Calculated properties

## gaseous NiCl2(NMe3), name: dichloro(trimethylamine)nickel
binary-encounter-Bethe (BEB) theory on Hartree-Fock orbitals with an ωB97M-V threshold results
remark: not checked against measurements; its ionization threshold is unsure; Hartree-Fock's electronic state may differ from DFT's
kiz (Maxwellian, Te = 2 eV): 3.4e-16 m³/s
kiz (Maxwellian, Te = 3 eV): 3.1e-15 m³/s
kiz (Maxwellian, Te = 5 eV): 2.2e-14 m³/s
kiz (Maxwellian, Te = 10 eV): 1.2e-13 m³/s

## gaseous Lu(OH), name: hydroxolutetium
binary-encounter-Bethe (BEB) theory on Hartree-Fock orbitals with an ωB97M-V threshold results
remark: not checked against measurements; Hartree-Fock's electronic state may differ from DFT's
kiz (Maxwellian, Te = 2 eV): 1.6e-15 m³/s
kiz (Maxwellian, Te = 3 eV): 6.5e-15 m³/s
kiz (Maxwellian, Te = 5 eV): 2.3e-14 m³/s
kiz (Maxwellian, Te = 10 eV): 7.4e-14 m³/s

## gaseous PdOBr, name: bromooxopalladium
binary-encounter-Bethe (BEB) theory on Hartree-Fock orbitals with an ωB97M-V threshold results
remark: not checked against measurements; its ionization threshold is unsure; Hartree-Fock's electronic state may differ from DFT's
kiz (Maxwellian, Te = 2 eV): 3.7e-16 m³/s
kiz (Maxwellian, Te = 3 eV): 2.8e-15 m³/s
kiz (Maxwellian, Te = 5 eV): 1.6e-14 m³/s
kiz (Maxwellian, Te = 10 eV): 7.7e-14 m³/s

## gaseous cod, name: 1,5-cyclooctadiene
binary-encounter-Bethe (BEB) theory on Hartree-Fock orbitals with an ωB97M-V threshold results
remark: not checked against measurements
kiz (Maxwellian, Te = 2 eV): 5.4e-16 m³/s
kiz (Maxwellian, Te = 3 eV): 4e-15 m³/s
kiz (Maxwellian, Te = 5 eV): 2.5e-14 m³/s
kiz (Maxwellian, Te = 10 eV): 1.3e-13 m³/s

## gaseous AsHCl2, name: dichloroarsine
binary-encounter-Bethe (BEB) theory on Hartree-Fock orbitals with an ωB97M-V threshold results
remark: not checked against measurements
kiz (Maxwellian, Te = 2 eV): 2e-16 m³/s
kiz (Maxwellian, Te = 3 eV): 1.9e-15 m³/s
kiz (Maxwellian, Te = 5 eV): 1.4e-14 m³/s
kiz (Maxwellian, Te = 10 eV): 7.2e-14 m³/s

## gaseous InH(OH2), name: aquahydridoindium
binary-encounter-Bethe (BEB) theory on Hartree-Fock orbitals with an ωB97M-V threshold results
remark: not checked against measurements
kiz (Maxwellian, Te = 2 eV): 8.5e-16 m³/s
kiz (Maxwellian, Te = 3 eV): 4.2e-15 m³/s
kiz (Maxwellian, Te = 5 eV): 1.8e-14 m³/s
kiz (Maxwellian, Te = 10 eV): 6.7e-14 m³/s

## gaseous InPhCl2, name: dichloro(phenyl)indium
binary-encounter-Bethe (BEB) theory on Hartree-Fock orbitals with an ωB97M-V threshold results
remark: not checked against measurements
kiz (Maxwellian, Te = 2 eV): 5e-16 m³/s
kiz (Maxwellian, Te = 3 eV): 4.2e-15 m³/s
kiz (Maxwellian, Te = 5 eV): 2.8e-14 m³/s
kiz (Maxwellian, Te = 10 eV): 1.5e-13 m³/s

## gaseous CF3, name: trifluoromethyl radical
binary-encounter-Bethe (BEB) theory on Hartree-Fock orbitals with an ωB97M-V threshold results
remark: not checked against measurements
kiz (Maxwellian, Te = 2 eV): 1.9e-17 m³/s
kiz (Maxwellian, Te = 3 eV): 1.9e-16 m³/s
kiz (Maxwellian, Te = 5 eV): 1.8e-15 m³/s
kiz (Maxwellian, Te = 10 eV): 1.5e-14 m³/s

## gaseous Ru(dmbd)(CO)3, name: tricarbonyl(2,3-dimethylbutadiene)ruthenium
binary-encounter-Bethe (BEB) theory on Hartree-Fock orbitals with an ωB97M-V threshold results
remark: not checked against measurements; Hartree-Fock's electronic state may differ from DFT's
kiz (Maxwellian, Te = 2 eV): 7e-16 m³/s
kiz (Maxwellian, Te = 3 eV): 4.9e-15 m³/s
kiz (Maxwellian, Te = 5 eV): 3e-14 m³/s
kiz (Maxwellian, Te = 10 eV): 1.6e-13 m³/s

## gaseous TaCl4(NH2), name: amidotetrachlorotantalum
binary-encounter-Bethe (BEB) theory on Hartree-Fock orbitals with an ωB97M-V threshold results
remark: not checked against measurements; Hartree-Fock's electronic state may differ from DFT's
kiz (Maxwellian, Te = 2 eV): 2.4e-16 m³/s
kiz (Maxwellian, Te = 3 eV): 2.5e-15 m³/s
kiz (Maxwellian, Te = 5 eV): 2e-14 m³/s
kiz (Maxwellian, Te = 10 eV): 1.2e-13 m³/s

## gaseous Hf(NMe2), name: (dimethylamido)hafnium
binary-encounter-Bethe (BEB) theory on Hartree-Fock orbitals with an ωB97M-V threshold results
remark: not checked against measurements; Hartree-Fock's electronic state may differ from DFT's
kiz (Maxwellian, Te = 2 eV): 3e-15 m³/s
kiz (Maxwellian, Te = 3 eV): 1.2e-14 m³/s
kiz (Maxwellian, Te = 5 eV): 4.3e-14 m³/s
kiz (Maxwellian, Te = 10 eV): 1.4e-13 m³/s

## gaseous CdCl2, name: cadmium dichloride
binary-encounter-Bethe (BEB) theory on Hartree-Fock orbitals with an ωB97M-V threshold results
remark: not checked against measurements
kiz (Maxwellian, Te = 2 eV): 1.8e-16 m³/s
kiz (Maxwellian, Te = 3 eV): 1.8e-15 m³/s
kiz (Maxwellian, Te = 5 eV): 1.3e-14 m³/s
kiz (Maxwellian, Te = 10 eV): 7e-14 m³/s

## gaseous n-C3F7, name: heptafluoropropyl radical
binary-encounter-Bethe (BEB) theory on Hartree-Fock orbitals with an ωB97M-V threshold results
remark: not checked against measurements
kiz (Maxwellian, Te = 2 eV): 3.5e-17 m³/s
kiz (Maxwellian, Te = 3 eV): 3.6e-16 m³/s
kiz (Maxwellian, Te = 5 eV): 3.6e-15 m³/s
kiz (Maxwellian, Te = 10 eV): 3.3e-14 m³/s

## gaseous ReO3(OMe), name: methoxotrioxorhenium
binary-encounter-Bethe (BEB) theory on Hartree-Fock orbitals with an ωB97M-V threshold results
remark: not checked against measurements; Hartree-Fock's electronic state may differ from DFT's
kiz (Maxwellian, Te = 2 eV): 6e-17 m³/s
kiz (Maxwellian, Te = 3 eV): 7.8e-16 m³/s
kiz (Maxwellian, Te = 5 eV): 7.5e-15 m³/s
kiz (Maxwellian, Te = 10 eV): 5.3e-14 m³/s

## gaseous FeF2(CO), name: carbonyldifluoroiron
binary-encounter-Bethe (BEB) theory on Hartree-Fock orbitals with an ωB97M-V threshold results
remark: not checked against measurements; Hartree-Fock's electronic state may differ from DFT's
kiz (Maxwellian, Te = 2 eV): 2.9e-17 m³/s
kiz (Maxwellian, Te = 3 eV): 3.7e-16 m³/s
kiz (Maxwellian, Te = 5 eV): 3.8e-15 m³/s
kiz (Maxwellian, Te = 10 eV): 3e-14 m³/s

## gaseous GaH2Et, name: ethyldihydridogallium
binary-encounter-Bethe (BEB) theory on Hartree-Fock orbitals with an ωB97M-V threshold results
remark: not checked against measurements
kiz (Maxwellian, Te = 2 eV): 2.3e-16 m³/s
kiz (Maxwellian, Te = 3 eV): 1.9e-15 m³/s
kiz (Maxwellian, Te = 5 eV): 1.3e-14 m³/s
kiz (Maxwellian, Te = 10 eV): 6.7e-14 m³/s

## gaseous N2H, name: diazenyl radical
binary-encounter-Bethe (BEB) theory on Hartree-Fock orbitals with an ωB97M-V threshold results
remark: not checked against measurements
kiz (Maxwellian, Te = 2 eV): 6.9e-17 m³/s
kiz (Maxwellian, Te = 3 eV): 5.2e-16 m³/s
kiz (Maxwellian, Te = 5 eV): 3.4e-15 m³/s
kiz (Maxwellian, Te = 10 eV): 1.9e-14 m³/s

## gaseous VF3, name: vanadium trifluoride
binary-encounter-Bethe (BEB) theory on Hartree-Fock orbitals with an ωB97M-V threshold results
remark: not checked against measurements; Hartree-Fock's electronic state may differ from DFT's
kiz (Maxwellian, Te = 2 eV): 2e-17 m³/s
kiz (Maxwellian, Te = 3 eV): 2.5e-16 m³/s
kiz (Maxwellian, Te = 5 eV): 2.7e-15 m³/s
kiz (Maxwellian, Te = 10 eV): 2.2e-14 m³/s

## gaseous [AlMe2(OiPr)]2, name: isopropoxodimethylaluminium dimer
binary-encounter-Bethe (BEB) theory on Hartree-Fock orbitals with an ωB97M-V threshold results
remark: not checked against measurements
kiz (Maxwellian, Te = 2 eV): 5.9e-16 m³/s
kiz (Maxwellian, Te = 3 eV): 5.3e-15 m³/s
kiz (Maxwellian, Te = 5 eV): 3.9e-14 m³/s
kiz (Maxwellian, Te = 10 eV): 2.2e-13 m³/s

## gaseous ZrCpCl2, name: dichloro(cyclopentadienyl)zirconium
binary-encounter-Bethe (BEB) theory on Hartree-Fock orbitals with an ωB97M-V threshold results
remark: not checked against measurements; Hartree-Fock's electronic state may differ from DFT's
kiz (Maxwellian, Te = 2 eV): 8.5e-16 m³/s
kiz (Maxwellian, Te = 3 eV): 5.5e-15 m³/s
kiz (Maxwellian, Te = 5 eV): 3.1e-14 m³/s
kiz (Maxwellian, Te = 10 eV): 1.5e-13 m³/s

## gaseous VCl3(NMe2), name: trichloro(dimethylamido)vanadium
binary-encounter-Bethe (BEB) theory on Hartree-Fock orbitals with an ωB97M-V threshold results
remark: not checked against measurements; its ionization threshold is unsure; Hartree-Fock's electronic state may differ from DFT's
kiz (Maxwellian, Te = 2 eV): 4.4e-16 m³/s
kiz (Maxwellian, Te = 3 eV): 3.6e-15 m³/s
kiz (Maxwellian, Te = 5 eV): 2.4e-14 m³/s
kiz (Maxwellian, Te = 10 eV): 1.3e-13 m³/s

## gaseous SiH4, name: silane
binary-encounter-Bethe (BEB) theory on Hartree-Fock orbitals with an ωB97M-V threshold results
remark: not checked against measurements
kiz (Maxwellian, Te = 2 eV): 9.1e-17 m³/s
kiz (Maxwellian, Te = 3 eV): 9.7e-16 m³/s
kiz (Maxwellian, Te = 5 eV): 7.3e-15 m³/s
kiz (Maxwellian, Te = 10 eV): 3.9e-14 m³/s

## gaseous BCl3(AsH3), name: (arsine)trichloroboron
binary-encounter-Bethe (BEB) theory on Hartree-Fock orbitals with an ωB97M-V threshold results
remark: not checked against measurements
kiz (Maxwellian, Te = 2 eV): 3e-16 m³/s
kiz (Maxwellian, Te = 3 eV): 2.9e-15 m³/s
kiz (Maxwellian, Te = 5 eV): 2e-14 m³/s
kiz (Maxwellian, Te = 10 eV): 1.1e-13 m³/s

## gaseous NiO(OH), name: hydroxooxonickel
binary-encounter-Bethe (BEB) theory on Hartree-Fock orbitals with an ωB97M-V threshold results
remark: not checked against measurements; its ionization threshold is unsure; Hartree-Fock's electronic state may differ from DFT's
kiz (Maxwellian, Te = 2 eV): 7e-17 m³/s
kiz (Maxwellian, Te = 3 eV): 6.9e-16 m³/s
kiz (Maxwellian, Te = 5 eV): 5.3e-15 m³/s
kiz (Maxwellian, Te = 10 eV): 3.2e-14 m³/s